When Bi substituting for Sn in TiSnS3Se [P3m1] (1 in 4) is calculated with r2SCAN0 (remark: doubtful), the total spin magnetic moment of the cell is 0.500 Bohr magnetons and the largest local magnetic moment (spin contribution) is 0.051 Bohr magnetons. We ran revTPSS on a Si-on-Ga substitution in zinc blende GaP [F-43m, #216] (doped with 25% silicon) (remark: doubtful) and found that its total spin magnetic moment of the cell is 0.086 Bohr magnetons and its largest local magnetic moment (spin contribution) is 0.008 Bohr magnetons.